According to harmonic transition-state theory on optB88-vdW//rev-vdW-DF2, the reaction CH3C(C)CHC* + O* → CH2C(C)CHC* + OH* on Ru(0001) (remark: the same calculation in rev-vdW-DF2 missed its lab check on barriers) has a log10 k_fwd (s⁻¹ per site, unit coverages) at 200 °C of -2.3, a log10 k_fwd (s⁻¹ per site, unit coverages) at 300 °C of 0.3, a log10 k_fwd (s⁻¹ per site, unit coverages) at 400 °C of 2.1 and a log10 kb (s⁻¹ per site, unit coverages) at 300 °C of 6.4. According to harmonic transition-state theory on optB88-vdW//rev-vdW-DF2, the reaction CH3Cl* → CH3* + Cl* on Mo(321) (remark: the same calculation in rev-vdW-DF2 missed its lab check on barriers) has a log10(k1/s⁻¹), forward step, T = 200 °C of 11.8, a log10(k1/s⁻¹), forward step, T = 300 °C of 12.0, a log10(k1/s⁻¹), forward step, T = 400 °C of 12.2, a log10 kb (s⁻¹ per site, unit coverages) at 300 °C of -12.2 and a common logarithm of the reaction probability per molecule striking the surface from the gas at 300 °C of 0.0.